DFT results

Calculations on the Si recoil in Si (Fd$\bar{3}$m, no. 227) (E$_{PKA}$ = 15.7 eV, one run, T = 0 K, 144 atoms, CN = 4 (Si), initial velocity along [0.03 -1 0.37], 43° off the PKA→bonded neighbor vector, impact parameter b = 1.2 Å to Si 4.3 Å ahead) with r2SCAN molecular dynamics yield a distance of the struck atom from its site (at 36.55 fs) of 2.72 Å, a distance of the struck atom from its site (at 55.32 fs) of 2.81 Å and a distance of the struck atom from its site (at 83.66 fs) of 2.69 Å.

With r2SCAN molecular dynamics, we obtain for the C recoil in C (Fd$\bar{3}$m, no. 227) (E$_{PKA}$ = 42.8 eV, one run, T = 0 K, 184 atoms, CN = 4 (C), initial velocity along [-1 -0.32 -0.49], 54° off the PKA→bonded neighbor vector, impact parameter b = 0.4 Å to C 2.9 Å ahead) a distance of the struck atom from its site (at 24.88 fs) of 2.87 Å, a distance of the struck atom from its site (at 36.68 fs) of 3.32 Å, a distance of the struck atom from its site (at 53.62 fs) of 3.06 Å, a distance of the struck atom from its site (at 81.84 fs) of 2.94 Å and a distance of the struck atom from its site (at 120.42 fs) of 3.09 Å.

With r2SCAN molecular dynamics, we obtain for the O recoil in HfO$_{2}$ (192-atom monoclinic baddeleyite cell at 0 K, a < b < c setting, β = 99°, one event with 24.8 eV transferred to an atom bound to 4 Hf, knocked approximately 3° away from [010] and 48° away from a bonded neighbour, with the O atom 2.7 Å ahead lying 0.4 Å off the initial line of flight) (remark: may be off, as a trajectory didn't conserve energy well) a distance of the struck atom from its site (at 313.19 fs) of 0.08 Å, a distance of the struck atom from its site (at 470.68 fs) of 0.16 Å and a distance of the struck atom from its site (at 703.18 fs) of 0.19 Å.

Calculations on the As recoil in GaAs (F$\bar{4}$3m, no. 216) (one simulation of a primary knock-on atom with 4 bonds to gallium, 0 K cell of 144 atoms, launched with 11.9 eV roughly 3° off [111] and 68° from head-on toward a bonded neighbor, launch line passing 2.1 Å from the gallium atom 4.2 Å ahead) with r2SCAN molecular dynamics yield a distance of the struck atom from its site (at 680.11 fs) of 4.56 Å.

Calculations on a recoiling Al atom in AlN (P63mc) (wurtzite structure, bonded to 4 N, 192-atom cell at 0 K, kicked about 3° off the line of one of its bonds, away from that neighbour, 67° from pointing at a bonded neighbour, 72° from the c axis, on a line that passes 1.3 Å from the Al atom 4.2 Å ahead, one trajectory after a recoil of 29.7 eV) with r2SCAN molecular dynamics yield a distance of the struck atom from its site (at 3.86 fs) of 0.56 Å, a distance of the struck atom from its site (at 5.42 fs) of 0.77 Å, a distance of the struck atom from its site (at 7.02 fs) of 0.99 Å, a distance of the struck atom from its site (at 11.18 fs) of 1.52 Å, a distance of the struck atom from its site (at 16.74 fs) of 2.13 Å and a distance of the struck atom from its site (at 24.63 fs) of 2.79 Å.

Calculations on the C recoil in SiC (F$\bar{4}$3m, no. 216) (E$_{PKA}$ = 18.8 eV, one run, T = 0 K, 184 atoms, CN = 4 (Si), initial velocity ≈3° off [100] and 52° off the PKA→bonded neighbor vector, impact parameter b = 0.2 Å to C 4.3 Å ahead) with r2SCAN molecular dynamics yield a distance of the struck atom from its site (at 23.91 fs) of 2.53 Å, a distance of the struck atom from its site (at 37.59 fs) of 2.96 Å, a distance of the struck atom from its site (at 53.7 fs) of 3.22 Å, a distance of the struck atom from its site (at 82.95 fs) of 3.59 Å, a distance of the struck atom from its site (at 120.18 fs) of 3.99 Å and a distance of the struck atom from its site (at 181.91 fs) of 3.66 Å.

With r2SCAN molecular dynamics, we obtain for a recoiling O atom in Si2N2O (sinoite structure, axes c < b < a, bonded to 2 Si, 200-atom cell at 0 K, kicked about 3° off the line of one of its bonds, away from that neighbour, 29° from pointing at a bonded neighbour, 99° from the c axis, on a line that passes 0.5 Å from the N atom 2.7 Å ahead, one trajectory after a recoil of 20.6 eV) a distance of the struck atom from its site (at 28.94 fs) of 1.97 Å, a distance of the struck atom from its site (at 41.24 fs) of 2.37 Å, a distance of the struck atom from its site (at 62.98 fs) of 2.72 Å, a distance of the struck atom from its site (at 94.5 fs) of 2.69 Å, a distance of the struck atom from its site (at 140.48 fs) of 2.83 Å and a distance of the struck atom from its site (at 210.88 fs) of 3.16 Å.

Calculations on a recoiling N atom in Si3N4 (β-Si3N4 structure, off the threefold axes, bonded to 3 Si, 182-atom cell at 0 K, kicked about 3° off [-1010], 55° from pointing at a bonded neighbour, on a line that passes 0.5 Å from the N atom 4.1 Å ahead, one trajectory after a recoil of 17.2 eV) with r2SCAN molecular dynamics yield a distance of the struck atom from its site (at 26.73 fs) of 2.60 Å, a distance of the struck atom from its site (at 39.31 fs) of 3.23 Å, a distance of the struck atom from its site (at 60.37 fs) of 3.15 Å, a distance of the struck atom from its site (at 88.11 fs) of 3.79 Å, a distance of the struck atom from its site (at 130.75 fs) of 3.95 Å and a distance of the struck atom from its site (at 195.06 fs) of 3.29 Å.

Calculations on the Al recoil in Al$_{2}$O$_{3}$ (corundum, CN = 6 (O), 190 atoms, 0 K, one run with E$_{PKA}$ = 81 eV, direction [1 -0.12 -0.88 -0.05], 38° off a PKA-to-ligand vector, impact parameter b = 0.8 Å to Al 2.7 Å ahead) with r2SCAN molecular dynamics yield a distance of the struck atom from its site (at 407.78 fs) of 0.14 Å.

Calculations on the Mg recoil in MgO (Fm$\bar{3}$m, no. 225) (E$_{PKA}$ = 61.6 eV, one run, T = 0 K, 184 atoms, CN = 6 (O), initial velocity along [0.39 -0.47 -1], 32° off the PKA→bonded neighbor vector, impact parameter b = 1.1 Å to O 1.8 Å ahead) with r2SCAN molecular dynamics yield a distance of the struck atom from its site (at 386.31 fs) of 4.20 Å and a distance of the struck atom from its site (at 576.9 fs) of 4.48 Å.

With r2SCAN molecular dynamics, we obtain for the Ge recoil in Ge (Fd$\bar{3}$m, no. 227) (E$_{PKA}$ = 51.4 eV, one run, T = 0 K, 144 atoms, CN = 4 (Ge), initial velocity along [-0.04 -0.73 1], 35° off the PKA→bonded neighbor vector, impact parameter b = 0.6 Å to Ge 4.0 Å ahead) a distance of the struck atom from its site (at 59.18 fs) of 3.88 Å, a distance of the struck atom from its site (at 88.95 fs) of 4.57 Å, a distance of the struck atom from its site (at 134.08 fs) of 5.54 Å, a distance of the struck atom from its site (at 201.88 fs) of 5.53 Å, a distance of the struck atom from its site (at 298.81 fs) of 5.27 Å and a distance of the struck atom from its site (at 446.33 fs) of 4.57 Å.